r2SCAN run on Rh2TiSc (space group P4/mmm) finished: ε_2 at 3 eV excluding the intraband (Drude) term = 17, ε_2 at 5 eV excluding the intraband (Drude) term = 10